{"formula": "Ga6PNSb4", "sg": "C222, no. 21", "xc": "SG4", "energy of formation [eV/atom]": 0.01}
{"formula": "CaCu2GaGe (calcium copper gallium germanide)", "sg": "I4mm, no. 107", "xc": "r²SCAN+D3(BJ)", "energy of formation [eV/atom]": -0.38}
{"formula": "intermetallic RuCd2", "sg": "P4/mmm, no. 123", "xc": "rSCAN", "remark": "doubtful", "spin polarisation near the Fermi level [%]": 34.13}
{"formula": "intermetallic HfTi2Fe", "sg": "Immm, no. 71", "xc": "MACE-MPA-0 (machine-learned potential)", "volume [Å³/atom]": 16.1}
{"formula": "YAg3P", "sg": "P4mm", "xc": "HSE06", "remark": "doubtful: it includes the strain energy of another functional's geometry", "energy of formation [eV/atom]": -0.42}
{"formula": "intermetallic RuCu2Ag", "sg": "P3m1, no. 156", "xc": "r2SCAN", "volume [Å³/atom]": 13.6}
{"formula": "intermetallic NiPt3Al", "sg": "Cm, no. 8", "xc": "EAM (force field)", "volume [Å³/atom]": 14.1}
{"formula": "Li2MoBr6", "sg": "R-3", "xc": "PBEsol", "calculated band gap [eV]": 0.00}
{"formula": "intermetallic VAl", "sg": "Cmmm, no. 65", "xc": "vdW-DF-cx", "volume [Å³/atom]": 14.1}
{"formula": "Y2ZrAs3 (yttrium zirconium arsenide)", "sg": "I4/mmm, no. 139", "xc": "MACE-MPA-0 (machine-learned potential)", "energy of formation [eV/atom]": -1.38}
{"formula": "Ca2PF", "sg": "Pmmn, no. 59", "case": "+3% (001) biaxial strain", "xc": "rVV10", "volume [Å³/atom]": 21.9}
{"formula": "half-Heusler PtTiGe", "case": "uniaxially strained by -1% along [001]", "xc": "r2SCAN", "calculated smallest direct gap [eV]": 1.983}
{"formula": "AlBN2", "sg": "R3m, no. 160", "case": "at p = 6 GPa", "xc": "HSE06+BSE", "refractive index at 589 nm with excitons": 2.224}
{"formula": "SrGaSi (strontium gallium silicide)", "sg": "P-6m2, no. 187", "xc": "r2SCAN", "lattice constant a [Å]": 4.178, "lattice constant c [Å]": 4.736, "density [g/cm³]": 4.300, "mean distance to the nearest neighbour [Å]": 2.735, "mean distance from Sr to its 12 nearest neighbours [Å]": 3.380}
{"formula": "KBaYWO6", "sg": "F-43m", "xc": "PET-OMAD-S (machine-learned potential)", "shear modulus (Hill average) [GPa]": 77.00, "Young's modulus (Hill average) [GPa]": 195.3, "elastic constant C11 [GPa]": 291.9, "elastic constant C12 [GPa]": 65.00, "elastic constant C44 [GPa]": 59.15, "Poisson's ratio (Hill average)": 0.269}
{"formula": "intermetallic V3Ag", "sg": "Cmmm, no. 65", "xc": "HSE06", "bulk modulus [GPa]": 167}
{"formula": "intermetallic Nb2Co", "sg": "I4/mcm, no. 140", "xc": "PBEsol", "density of states within about 0.2 eV of the Fermi level [states/eV per atom]": 0.890, "Drude plasma energy (mean over directions) [eV]": 3.660, "Drude plasma energy (in the basal plane) [eV]": 3.645, "Drude plasma energy (along c) [eV]": 3.691, "resistivity times mean free path, ρλ (mean over directions) [10⁻¹⁶ Ω m²]": 12.60, "resistivity times mean free path, ρλ (in the basal plane) [10⁻¹⁶ Ω m²]": 13.09}
{"formula": "Pb3Hg2S3Te2", "sg": "R3m", "xc": "PBEsol", "volume [Å³/atom]": 26.2}
{"formula": "intermetallic SrMg2Sn2", "sg": "I4/mmm, no. 139", "case": "uniaxially strained by +1.2% along [110]", "xc": "LAK", "volume [Å³/atom]": 29.1}
{"formula": "manganese aluminum (MnAl)", "sg": "Pm-3m, no. 221", "case": "-0.8% (110) biaxial strain", "xc": "rSCAN", "net moment [μB/atom]": 1.69}
{"formula": "ZnCaPN", "sg": "P4/nmm, no. 129", "xc": "revTPSS", "density of states within about 0.2 eV of the Fermi level [states/eV per atom]": 0.192}
{"formula": "intermetallic ZrNbV4", "sg": "F-43m, no. 216", "case": "uniaxially strained by -1% along [111]", "xc": "r2SCAN", "density of states within about 0.2 eV of the Fermi level [states/eV per atom]": 1.804, "energy relative to the unstrained cell [meV/atom]": -0.059, "uniaxial stress, positive in tension [GPa]": 0.041}
{"formula": "Au2Ag8InSb (gold silver indium antimonide)", "sg": "C2/m, no. 12", "case": "at p = 2.5 GPa", "xc": "r2SCAN", "lattice constant a [Å]": 8.258, "lattice constant b [Å]": 8.193, "lattice constant c [Å]": 6.665, "density [g/cm³]": 11.55, "mean distance to the nearest neighbour [Å]": 2.886, "shortest distance from Au to its first shell of neighbours [Å]": 2.908}
{"formula": "ordered Mg0.6Zn0.2Cd0.2", "sg": "Imm2, no. 44", "case": "at p = 0.5 GPa", "xc": "HSEsol", "calculated band gap [eV]": 0.00}